DFT results

Within r2SCAN+rVV10+SOC, a (010)-oriented surface of W$_{7}$Ag intermetallic (Cmmm, no. 65) (6.6 Å thick) is found to have a density of electronic states g(E) within roughly 0.2 eV on either side of the Fermi level of 0.729 states/eV per atom.

A (110)-oriented surface of TiMo$_{3}$ intermetallic (Fm$\bar{3}$m, no. 225) (6.6 Å thick) was studied in PBEsol, where its density of electronic states g(E) within roughly 0.2 eV on either side of the Fermi level equals 1.182 states/eV per atom.

Y$_{2}$GeSb (Cmcm, no. 63) was studied in SG4, where its density of electronic states g(E) within roughly 0.2 eV on either side of the Fermi level equals 0.360 states/eV per atom.

A (101)-oriented surface of Sc$_{5}$Ru$_{4}$Pt intermetallic (P4/mmm, no. 123) (12.5 Å thick) was studied in r2SCAN, where its density of electronic states g(E) within roughly 0.2 eV on either side of the Fermi level equals 0.683 states/eV per atom.

Within PBEsol, Zr2Nb2Pd (I4/mmm) is found to have a density of electronic states g(E) within roughly 0.2 eV on either side of the Fermi level of 0.928 states/eV per atom.

A (101)-oriented surface of Ti$_{5}$Fe$_{4}$Ga intermetallic (P4/mmm, no. 123) (5.7 Å thick) was studied in LDA, where its density of electronic states g(E) within roughly 0.2 eV on either side of the Fermi level equals 1.071 states/eV per atom.

Within SOGGA, a (110)-oriented surface of FeCoNi$_{4}$ intermetallic (Pmm2, no. 25) (8.0 Å thick) is found to have a density of electronic states g(E) within roughly 0.2 eV on either side of the Fermi level of 1.139 states/eV per atom, a degree of spin polarisation around E$_{F}$ of -75.39 % and a largest local magnetic moment (spin contribution) of 2.876 μ_B.

A two-dimensional (2D) nanosheet of hafnium zirconium tantalum selenide HfZrTaSe$_{6}$ (R3, no. 146) (2-layer slab) was studied in HSE06+D3(BJ), where its density of electronic states g(E) within roughly 0.2 eV on either side of the Fermi level equals 0.307 states/eV per atom.